Crystal, Symmetry, System, Theory, Result
La2MoO6, P21/c, "chromium substituting for molybdenum (CrMo), sublattice concentration 1/4", r2SCAN, lattice constant a 5.510 Å; lattice constant b 6.266 Å; lattice constant c 9.050 Å; mean distance from the doped site to its 6 nearest neighbours 1.830 Å; change in volume per atom -2.189 %
YSc2, P-3m1, -, r2SCAN, lattice constant a 3.405 Å; lattice constant c 8.233 Å
Ti2FeIr2CuAl2, P-4m2, -, r2SCAN, lattice constant a 4.238 Å; lattice constant c 6.021 Å
Sc2PdCu2, I4/mmm, -, r2SCAN, lattice constant a 3.299 Å; lattice constant c 14.77 Å; density 6.683 g/cm³; mean distance to the nearest neighbour 2.686 Å; shortest distance between two atoms 2.622 Å